Simulation summary

Within LAK on r2SCAN geometries, an In atom (neighbours O at 2.11, 2.15, 2.23, 2.23, 2.29 and 2.36 Å; nearest metal Ga at 3.15 Å; 3.82 Å from the defect) at an O vacancy (charge +2; the missing O was bonded to 1 In, 1 Ga and 1 Zn; nearest metals Ga at 1.9 Å, Zn at 2.0 Å, In at 2.6 Å, Ga at 3.3 Å and Ga at 3.3 Å) in amorphous phase of In-Ga-Zn-O with 2:1:2 cation stoichiometry (remark: such values missed their lab check, which had only other elements; a learned potential made the glass; includes a lasting rearrangement of the glass) is found to have a ¹¹⁵In NQCC (C_Q) of -133 MHz and an electric field gradient asymmetry parameter of 0.65.
Within HSE06 on r2SCAN geometries, an In atom (bonded to 5 O; 4.00 Å from the defect) at interstitial H (charge -1; as H on metal; nearest metals Zn at 1.6 Å, In at 1.9 Å, In at 2.8 Å, Ga at 3.1 Å and In at 3.4 Å) in amorphous phase of In-Ga-Zn-O with 3:2:1 cation stoichiometry (remark: such values missed their lab check, which had only other elements; a learned potential made the glass; usually not the lowest form at this charge; includes a lasting rearrangement of the glass; the sign means little, as η is near 1) is found to have a ¹¹⁵In NQCC (C_Q) of -115 MHz.
An In atom (bonded to 6 O at 2.14 to 2.32 Å) in a-In-Ga-O (cation ratio In:Ga = 3:1) (quenched, defect-free, sample ID 6) was studied in r2SCAN with semicore states (remark: such values missed their lab check, which had only other elements; a learned potential made the glass), where its ¹¹⁵In NQCC (C_Q) equals 140 MHz.
Within LAK on r2SCAN geometries, an In atom (bonded to 4 O at 2.04 to 2.17 Å) in amorphous phase of In-Ga-Zn-O with 2:3:1 cation stoichiometry (quenched, defect-free, sample ID 3) (remark: such values missed their lab check, which had only other elements; a learned potential made the glass) is found to have a ¹¹⁵In NQCC (C_Q) of -350 MHz.
Within HSE06 on r2SCAN geometries, an In atom (bonded to 6 O; 3.74 Å from the defect) at an O vacancy (charge +2; the missing O was bonded to 1 In and 2 Ga; nearest metals Ga at 2.6 Å, In at 2.7 Å, In at 2.9 Å, Ga at 2.9 Å and Ga at 3.5 Å) in a-In-Ga-O (cation ratio In:Ga = 2:1) (remark: such values missed their lab check, which had only other elements; a learned potential made the glass; includes a lasting rearrangement of the glass) is found to have a ¹¹⁵In NQCC (C_Q) of 168 MHz.
An In atom (bonded to 5 O; 3.12 Å from the defect) at interstitial H (charge +1; as a hydroxyl; nearest metals Ga at 2.4 Å, Ga at 2.6 Å, In at 2.8 Å, In at 3.1 Å and Zn at 3.3 Å) in amorphous InGaZnO4 of low density (5.24 g/cm³) was studied in HSE06 on r2SCAN geometries (remark: such values missed their lab check, which had only other elements; a learned potential made the glass; includes a lasting rearrangement of the glass), where its ¹¹⁵In NQCC (C_Q) equals 243 MHz.
An In atom (bonded to 6 O; to 5 O without the defect; 2.66 Å from the defect) at interstitial H (charge +1; as a hydroxyl; nearest metals In at 2.5 Å, In at 2.5 Å, In at 2.7 Å, Ga at 2.7 Å and Ga at 2.7 Å) in a-In-Ga-O (cation ratio In:Ga = 1:2) was studied in HSE06 on r2SCAN geometries (remark: such values missed their lab check, which had only other elements; a learned potential made the glass), where its ¹¹⁵In NQCC (C_Q) equals 316 MHz.
An In atom (bonded to 5 O; 3.69 Å from the defect) at an O vacancy (charge +2; the missing O was bonded to 1 In and 2 Ga; nearest metals Ga at 2.1 Å, Ga at 2.2 Å, In at 2.8 Å, In at 3.4 Å and In at 3.5 Å) in amorphous phase of In-Ga-Zn-O with 3:1:1 cation stoichiometry was studied in r2SCAN (remark: such values missed their lab check, which had only other elements; a learned potential made the glass), where its ¹¹⁵In NQCC (C_Q) equals -164 MHz and its electric field gradient asymmetry parameter equals 0.74.
An In atom (bonded to 5 O; 3.02 Å from the defect) at interstitial H (charge +1; as a hydroxyl; nearest metals Zn at 2.5 Å, Zn at 2.5 Å, In at 2.7 Å, In at 2.7 Å and In at 2.8 Å) in amorphous In-Zn oxide (In:Zn = 5:1) was studied in HSE06 on r2SCAN geometries (remark: such values missed their lab check, which had only other elements; a learned potential made the glass), where its ¹¹⁵In NQCC (C_Q) equals -257 MHz.
Within r2SCAN, an In atom (bonded to 5 O; to 6 O without the defect; 2.06 Å from the defect) at an O vacancy (charge 0; the missing O was bonded to 3 In; nearest metals In at 1.6 Å, In at 2.0 Å, In at 2.1 Å, Zn at 3.6 Å and Zn at 3.6 Å) in a-In-Zn-O (cation ratio In:Zn = 2:1) (remark: such values missed their lab check, which had only other elements; a learned potential made the glass) is found to have a ¹¹⁵In NQCC (C_Q) of -191 MHz and an electric field gradient asymmetry parameter of 0.73.
An In atom (bonded to 5 O at 2.05 to 2.46 Å) in amorphous phase of In-Ga-Zn-O with 1:2:1 cation stoichiometry (quenched, defect-free, sample ID 5) was studied in LAK on r2SCAN geometries (remark: such values missed their lab check, which had only other elements; a learned potential made the glass), where its ¹¹⁵In NQCC (C_Q) equals 328 MHz.
An In atom (bonded to 6 O at 2.11 to 2.24 Å) in amorphous In-Ga-Zn oxide (In:Ga:Zn = 2:1:3) (defect-free, quenched sample 3) was studied in r2SCAN with semicore states (remark: such values missed their lab check, which had only other elements; a learned potential made the glass), where its ¹¹⁵In NQCC (C_Q) equals -178 MHz.
An In atom (bonded to 5 O; 3.73 Å from the defect) at interstitial H (charge +1; as a hydroxyl; nearest metals Zn at 2.5 Å, In at 2.6 Å, In at 2.6 Å, In at 2.7 Å and In at 3.1 Å) in a-In-Zn-O (cation ratio In:Zn = 1:1) was studied in LAK on r2SCAN geometries (remark: such values missed their lab check, which had only other elements; a learned potential made the glass; includes a lasting rearrangement of the glass), where its ¹¹⁵In NQCC (C_Q) equals 279 MHz.
Within r2SCAN with semicore states, an In atom (bonded to 6 O at 2.07 to 2.29 Å) in amorphous In-Ga oxide (In:Ga = 1:5) (defect-free, quenched sample 8) (remark: such values missed their lab check, which had only other elements; a learned potential made the glass) is found to have a ¹¹⁵In NQCC (C_Q) of 262 MHz.
An In atom (bonded to 5 O; 3.70 Å from the defect) at an O vacancy holding one H (charge -1; as H on metal; the missing O was bonded to 1 In and 2 Ga; nearest metals In at 1.7 Å, Ga at 1.9 Å, Ga at 1.9 Å, Ga at 3.2 Å and Ga at 3.6 Å) in amorphous phase of In-Ga-Zn-O with 1:4:1 cation stoichiometry was studied in r2SCAN (remark: such values missed their lab check, which had only other elements; a learned potential made the glass; metals trap two of the electrons, and in HSE06 such forms are almost never as stable as charge +1), where its ¹¹⁵In NQCC (C_Q) equals -251 MHz and its electric field gradient asymmetry parameter equals 0.23.
Within HSE06 on r2SCAN geometries, an In atom (bonded to 6 O; to 5 O without the defect; 3.48 Å from the defect) at an O vacancy (charge +2; the missing O was bonded to 3 In and 1 Zn; nearest metals In at 2.0 Å, Zn at 2.3 Å, In at 2.4 Å, In at 2.7 Å and In at 3.5 Å) in a-In-Zn-O (cation ratio In:Zn = 1:3) (remark: such values missed their lab check, which had only other elements; a learned potential made the glass; includes a lasting rearrangement of the glass) is found to have a ¹¹⁵In NQCC (C_Q) of -246 MHz.
Within HSE06 on r2SCAN geometries, an In atom (bonded to 5 O; to 6 O without the defect; 2.43 Å from the defect) at an O vacancy (charge 0; the missing O was bonded to 2 In, 1 Ga and 1 Zn; nearest metals Zn at 1.7 Å, Ga at 1.7 Å, In at 2.4 Å, In at 2.4 Å and Ga at 3.3 Å) in amorphous phase of In-Ga-Zn-O with 4:1:1 cation stoichiometry (remark: such values missed their lab check, which had only other elements; a learned potential made the glass) is found to have a ¹¹⁵In NQCC (C_Q) of 179 MHz.
An In atom (bonded to 5 O; to 6 O without the defect; 3.40 Å from the defect) at interstitial H (charge -1; as a hydroxyl; nearest metals Zn at 2.6 Å, In at 2.7 Å, Ga at 2.8 Å, In at 2.9 Å and In at 2.9 Å) in amorphous In-Ga-Zn oxide (In:Ga:Zn = 5:1:6) was studied in r2SCAN (remark: such values missed their lab check, which had only other elements; a learned potential made the glass; it may ionize in a larger cell; metals trap two of the electrons, and in HSE06 such forms are almost never as stable as charge +1), where its ¹¹⁵In NQCC (C_Q) equals 231 MHz and its electric field gradient asymmetry parameter equals 0.62.
An In atom (bonded to 6 O; 3.89 Å from the defect) at interstitial H (charge -1; as a hydroxyl; nearest metals Ga at 2.5 Å, In at 2.7 Å, In at 2.9 Å, In at 2.9 Å and In at 2.9 Å) in amorphous phase of In-Ga-Zn-O with 10:1:1 cation stoichiometry was studied in HSE06 on r2SCAN geometries (remark: such values missed their lab check, which had only other elements; a learned potential made the glass; metals trap two of the electrons, and in HSE06 such forms are almost never as stable as charge +1), where its ¹¹⁵In NQCC (C_Q) equals -161 MHz.
Within LAK on r2SCAN geometries, an In atom (bonded to 5 O and 1 H; to 5 O without the defect; 1.99 Å from the defect) at an O vacancy holding one H (charge -1; as H on metal; the missing O was bonded to 1 In and 2 Ga; nearest metals Ga at 1.6 Å, Ga at 1.6 Å, In at 2.3 Å, In at 3.4 Å and Ga at 3.6 Å) in a-In-Ga-O (cation ratio In:Ga = 1:1) (remark: such values missed their lab check, which had only other elements; a learned potential made the glass; metals trap two of the electrons, and in HSE06 such forms are almost never as stable as charge +1) is found to have a ¹¹⁵In NQCC (C_Q) of -268 MHz.
Within LAK on r2SCAN geometries, an In atom (bonded to 5 O; 2.56 Å from the defect) at an O vacancy holding one H (charge -1; as H on metal; the missing O was bonded to 1 In and 3 Zn; nearest metals Zn at 1.9 Å, Zn at 2.1 Å, In at 2.3 Å, Zn at 2.4 Å and Zn at 2.8 Å) in amorphous In-Zn oxide (In:Zn = 1:2) (remark: such values missed their lab check, which had only other elements; a learned potential made the glass; it may ionize in a larger cell; metals trap two of the electrons, and in HSE06 such forms are almost never as stable as charge +1) is found to have a ¹¹⁵In NQCC (C_Q) of 78 MHz.